Computed values

Within LDA, an isolated Sb atom in bulk Ag subjected to +0.6 GPa at 220 °C (remark: positive pressure is hydrostatic tension) is found to have a solute–vacancy pair binding energy (E_bind) of 0.386 eV, an impurity–vacancy exchange barrier of 0.534 eV, a ΔV_rel(solute) of 7.70 Å3 and a solute diffusion coefficient as log₁₀ D (D in cm²/s) of -17.81.